Gold at the palladium position in PdLa in Pnma, #62 (substitution level 1/16) was studied in r2SCAN+SOC (remark: doubtful: it includes the strain energy of another functional's geometry), where its substitution energy E_sub equals -0.16 eV.